DFT results

Within r²SCAN+rVV10, Cs₂SiS₃ [C2/m, #12] is found to have a rigidity modulus of 8.3 GPa, a Young's modulus of 21.8 GPa, a Poisson coefficient of 0.31, a ρ of 3.32 g/cc, a B of 19.0 GPa and an A^U of 2.7.
The 99Ru Mössbauer spectrum of Sr2Ru2BP2 [C2/m] was studied in r2SCAN, where its isomer shift (IS) at the Ru site relative to Ru metal equals -0.14 mm/s, its Ru quadrupole coupling constant equals 0.32 mm/s, its Vzz at the Ru nucleus equals 4.17 ×10²¹ V/m² and its EFG asymmetry (Ru) equals 0.09.